Computed values

Compound & Space group & Functional & ΔE$_{mix}$ vs. P$\bar{6}$2m Ca$_{2}$Ag and P$\bar{6}$2m Y$_{2}$Ag [meV/atom] \\
\hline
Ag$_{3}$Y$_{5}$Ca & Amm2 & PBEsol & 31.89 \\